PET-MAD-S 1.6+D3(BJ) (machine-learned potential) predicts that orthorhombic gold indium fluoride AuInF4 (space group Cmmm) has a volume per atom of 16.6 Å³/atom.